Computed values

When NaMgSbCl6 (P312) is calculated with MACE-MPA-0+D3(BJ) (machine-learned potential), the formation energy is -1.6 eV per atom.